Calculated properties

Q: What does DFT-HSE06 give for CrB-type strontium monogermanide (001) in No. 63 (14.5-Å-thick slab) (remark: doubtful)?
A: The WF is 2.9 eV.

Q: What does DFT-r2SCAN give for Cu3In2 (0001) in No. 164 (21.5-Å-thick slab)?
A: The WF is 4.1 eV.

Task: estimate the DFT-HSE06 result for AlB2-type ScZn2 (11-20) (6.4-Å-thick slab).
Answer: WF 4.2 eV

Task: estimate the DFT (LDA) result for ordered Ta0.5Nb0.5Mo (010) in No. 35 (9.2-Å-thick slab).
Answer: WF 4.8 eV

Q: What does DFT-r2SCAN give for Al3Pt2Rh (110) in No. 123 (10.3-Å-thick slab)?
A: The WF is 4.9 eV.

Q: What does DFT-PBEsol give for Ag8Rh (001) in No. 139 (8.1-Å-thick slab)?
A: The WF is 4.6 eV.

Q: What does r²SCAN+rVV10 give for a film, in (11-20) orientation, of Si2TaTi (roughly 7 Å in thickness, a {110} face of the cubic parent, outermost silicon substituted with carbon)?
A: The WF is 4.8 eV.

Task: estimate the AM05 result for orthorhombic molybdenum monoboride (100) (4.7-Å-thick slab).
Answer: WF 4.0 eV

Task: estimate the vdW-DF2 result for MoNV (100) in No. 129 (5.8-Å-thick slab).
Answer: WF 4.4 eV

Q: What does DFT-HSE06 give for the (110) surface of Sc5IrNi4 in P4/mmm (4.4 Å film)?
A: The WF is 3.2 eV.

Q: What does r²SCAN+rVV10 give for Ni4Si (110) in No. 87 (11.5-Å-thick slab)?
A: The WF is 4.6 eV.

Task: estimate the DFT-PBEsol result for a film, in (11-20) orientation, of Al2CaPt (roughly 9 angstroms thick, using the ordered phase's crystallographic axes).
Answer: WF 3.9 eV

Q: What does DFT-PBEsol give for Au4HfV (110) in No. 123 (4.9-Å-thick slab)?
A: The WF is 4.7 eV.

Q: What does DFT-HSE06 give for Nb2O6Sc (010) in No. 14 (7.1-Å-thick slab)?
A: The WF is 4.2 eV.

Q: What does DFT-PBEsol give for AlCrMn2 (110) in No. 123 (8.0-Å-thick slab) (remark: doubtful)?
A: The WF is 4.9 eV.

Q: What does DFT-r2SCAN give for Hf2MnRh (110) in No. 123 (4.5-Å-thick slab) (remark: doubtful)?
A: The WF is 4.0 eV.

Task: estimate the PBEsol+SOC result for KO2Pr (11-20) in No. 166 (3.6-Å-thick slab).
Answer: WF 1.6 eV

Task: estimate the DFT-r2SCAN result for Cr4FeNb5 (101) in No. 123 (6.0-Å-thick slab).
Answer: WF 3.9 eV

Task: estimate the DFT-PBEsol result for HgSe6Sn5 (010) in No. 12 (18.8-Å-thick slab).
Answer: WF 4.4 eV

Q: What does DFT-r2SCAN give for a film, in (110) orientation, of PtSc2Sn (roughly 9 angstroms thick, using the ordered phase's crystallographic axes)?
A: The WF is 3.7 eV.

Task: estimate the DFT (LDA) result for the (010) facet of iron tetraphosphide (FeP4) in No. 20 (10.1-Å-thick slab).
Answer: WF 4.7 eV

Q: What does optB86b-vdW give for InS2Te (10-10) in No. 166 (4.4-Å-thick slab)?
A: The WF is 5.3 eV.

Q: What does DFT-PBEsol give for MoNiRu2 (100) in No. 44 (4.1-Å-thick slab)?
A: The WF is 4.4 eV.

Task: estimate the HISS result for Bi incorporated on the Te sublattice (Bi_Te) (next to 2 V and 1 Zr) in a sheet of Te6V2Zr (on 1 of 18 sublattice sites) (remark: doubtful: this k-mesh is coarse for a metal).
Answer: WF 5.5 eV